Compound, Space group, Case, Theory, Remark, Result
Li2BaMg2Ge2, "R-3m, rhombohedral", -, r2SCAN, -, density of states N(E) averaged over approximately EF ± 0.2 eV 0.066 states/eV per atom
TiRuGe, "P-62m, hexagonal", -, SOGGA, -, density of states N(E) averaged over approximately EF ± 0.2 eV 0.640 states/eV per atom
Ti3Co2In3, "P-62m, hexagonal", -, HSE06, -, density of states N(E) averaged over approximately EF ± 0.2 eV 0.203 states/eV per atom
Ta5Ru3, "P4/mmm, tetragonal", -, PBEsol, "doubtful: the average over energy may be far from the value at the Fermi level itself, and can even change the other way", density of states N(E) averaged over approximately EF ± 0.2 eV 1.070 states/eV per atom
Ta2WSiC4, "P3m1, trigonal", under biaxial strain of +1.6% in the (0001) plane, HSE06, -, density of states N(E) averaged over approximately EF ± 0.2 eV 0.391 states/eV per atom; elastic strain energy 6.680 meV/atom; mean in-plane stress (negative in compression) 5.181 GPa
TiRuGa, Imma, on the lattice of ScRuGa, r²SCAN-L, -, density of states N(E) averaged over approximately EF ± 0.2 eV 1.193 states/eV per atom
Ta2Cu, I4/mmm, on the lattice of Ta2Pt, HSE12s, -, density of states N(E) averaged over approximately EF ± 0.2 eV 0.792 states/eV per atom; average electron speed at the Fermi level 4.663 10⁵ m/s
RuSn2, "I4/mcm, tetragonal", under biaxial strain of +0.8% in the (100) plane, r2SCAN, -, density of states N(E) averaged over approximately EF ± 0.2 eV 0.589 states/eV per atom; elastic strain energy 1.869 meV/atom; mean in-plane stress (negative in compression) 1.882 GPa
AuAl, "P63/mmc, hexagonal", -, PBEsol, -, "density of states N(E) averaged over approximately EF ± 0.2 eV 0.324 states/eV per atom; average electron speed at the Fermi level 11.20 10⁵ m/s; Drude ħω_p (rms average over x, y and z) 7.956 eV; in-plane Drude plasma frequency 8.268 eV; bare c-axis plasma frequency ωp,c 7.290 eV; orientationally averaged ρλ figure of merit 9.351 10⁻¹⁶ Ω m²"
CaPdAlGe, "R3m, rhombohedral", -, HSE06, -, density of states N(E) averaged over approximately EF ± 0.2 eV 0.433 states/eV per atom; average electron speed at the Fermi level 6.113 10⁵ m/s
Ba2CoAl, "R3m, rhombohedral", cell parameters taken from Ba2CoGa, vdW-DF-cx, -, density of states N(E) averaged over approximately EF ± 0.2 eV 0.954 states/eV per atom; average electron speed at the Fermi level 2.439 10⁵ m/s
CuMgPtSb, "F-43m, cubic", -, PBEsol, -, density of states N(E) averaged over approximately EF ± 0.2 eV 0.306 states/eV per atom; average electron speed at the Fermi level 5.701 10⁵ m/s